Formula	Space group	System	Method	Remark	Maximum zone-center phonon frequency (no LO-TO splitting) [cm⁻¹]
InAlSb2	R3m, #160	-	r²SCAN	without LO-TO splitting	311
Al4PAs3	R3m	on the lattice of Ga4PAs3	GFN1-xTB (tight binding)	without LO-TO splitting	362
LiCuH2	P63/mmc, #194	-	MACE-MPA-0 (machine-learned potential)	without LO-TO splitting	1116
K2PbSnI6	P4/mmm, #123	-	PET-MAD-S 1.6 (machine-learned potential)	without LO-TO splitting	127
In2AlSb3	I-4m2	+1% biaxial strain in the (001) plane, other dimensions held	PET-OMat-S (machine-learned potential)	without LO-TO splitting	285
HfZr3O8	Pmm2, #25	biaxially strained by +1.6% in the (100) plane, cell otherwise fixed	PET-MAD-S 1.6+D3(BJ) (machine-learned potential)	without LO-TO splitting	689
1T-HfSe2	P-3m1	+1.5% biaxial strain in the (0001) plane	CHGNet 0.3.0+D3(BJ) (machine-learned potential)	without LO-TO splitting	208
MoAg	R-3m, #166	-	GGA-PBEsol	without LO-TO splitting	203
CdZnSSe	Pmm2, #25	(100) biaxial strain, ε = +0.75%	GGA-PBEsol	without LO-TO splitting	268
zincblende SnGe	-	-	GGA-PBEsol	without LO-TO splitting	218
MgLuIn3Tl3	P-4m2, #115	-	PET-OMat-S (machine-learned potential)	without LO-TO splitting	127
HfSiC2	R3m	+2.25% shear strain between [11-20] and [1-100]	LDA	without LO-TO splitting	791